{"compound": "BLiS2", "space_group": "R3m", "system": "6 GPa", "method": "mBJ", "directionally averaged hole effective mass (harmonic mean) [mₑ]": 0.877}
{"compound": "Pt3Cd3Zn2", "space_group": "Pmm2", "method": "PET-OMAD-S (machine-learned potential)", "V/N [A^3/atom]": 16.1}
{"compound": "O7ScSi2Y", "space_group": "C2/c", "system": "C2 chemical order, 33% hetero-pairs", "method": "MACE-MPA-0 (machine-learned potential)", "G_VRH [GPa]": 61.05, "VRH-averaged elastic modulus E [GPa]": 160.7, "highest zone-center phonon frequency of the computed cell [cm^-1]": 1059, "energy relative to the C2 ordering with 100% unlike pairs [meV/atom]": 19.67, "Poisson's ratio from the Hill-averaged bulk and shear moduli": 0.316, "polycrystalline P-wave velocity [km s⁻¹]": 7.944}
{"compound": "magnesium zinc oxide MgZn2O3", "space_group": "I-4m2", "system": "+1.2% (001) biaxial strain", "method": "revPBE", "V/N [A^3/atom]": 12.7}